DFT results

| crystal | space group | functional | ion-clamped dielectric constant (r²SCAN) |
|---|---|---|---|
| Ba2HgWO6 | R-3 | r2SCAN | 5.09 |